- wolframite-type NbInO4: DD-r2SCANH calculated minimum vertical band gap 5.677 eV
- lonsdaleite Ge, uniaxially strained by -1% along [1-100]: HSE calculated minimum vertical band gap 0.332 eV
- rhombohedral HfSnO3 (R3m): DD-r2SCANH calculated minimum vertical band gap 4.355 eV
- InTaO4 (Cmmm), -1% uniaxial strain along [100]: GLLB-SC calculated minimum vertical band gap 4.981 eV
- Cs3RbCl4 (Cmmm): DD-r2SCANH calculated minimum vertical band gap 8.404 eV
- Sc2AlN3 (Immm), +3.6% uniaxial strain along [010], other dimensions held: HSE calculated minimum vertical band gap 2.964 eV, strain energy 13.37 meV atom⁻¹, uniaxial normal stress (compression negative) 10.89 GPa
- CsLiCu2Br4 (I222), -0.5% uniaxial strain along [100]: GGA-PBEsol calculated minimum vertical band gap 2.805 eV
- trigonal Ta2SrBa3O9 (P-3m1), +1% (0001) biaxial strain: r²SCAN calculated minimum vertical band gap 3.967 eV
- cubic ZnPtTaLi (F-43m): GW (G₀W₀@r2SCAN) calculated minimum vertical band gap 1.681 eV
- Ba4Hf3O10 (I4/mmm), +1.5% shear strain between [100] and [001]: HSE calculated minimum vertical band gap 5.281 eV, strain energy 0.720 meV atom⁻¹, shear stress τ 0.997 GPa
- cubic GeF4 (I-43m), at 2 GPa: DD-RSH-CAM calculated minimum vertical band gap 13.42 eV
- monoclinic ordered Ge0.25Si0.75 (C2/m): GGA-PBEsol calculated minimum vertical band gap 0.743 eV
- AgSc2AsSe2 (I-4m2), +3% uniaxial strain along [100], other dimensions held: HSE calculated minimum vertical band gap 2.403 eV, strain energy 5.866 meV atom⁻¹, uniaxial normal stress (compression negative) 2.097 GPa
- monoclinic HgCd2SeTe2 (Cm): HSE calculated minimum vertical band gap 0.865 eV
- ZnAl2O4 spinel (Fd-3m), -1% biaxial strain in the (110) plane: r2SCAN+D3(BJ)-ATM calculated minimum vertical band gap 4.848 eV
- tetragonal TaLiNa2S4 (P-42m): TPSSh calculated minimum vertical band gap 4.159 eV